r2SCAN meta-GGA predicts that Pd12Cu6Te (space group R-3, No. 148) has a cell volume per atom of 14.3 Å^3/atom.

r²SCAN+rVV10 gives BaMgSb2 (space group I4/mmm, No. 139) a cell volume per atom of 32.0 Å^3/atom.

r2SCAN meta-GGA gives CaZnGe2 (space group P21/m, No. 11) a cell volume per atom of 20.6 Å^3/atom.

r²SCAN+rVV10 predicts that C13H14N2O3S (space group P-1, No. 2) has a cell volume per atom of 9.1 Å^3/atom.